Computed values

| Formula | Space group | Theory | Remark | Energy of mixing from Mg2Pt3Si and Zn2Pt3Si in the R-3m structure [meV/atom] |
|---|---|---|---|---|
| Mg3ZnPt6Si2 | R3m | rev-vdW-DF2 | doubtful: it includes the strain energy of another functional's geometry | -6.682 |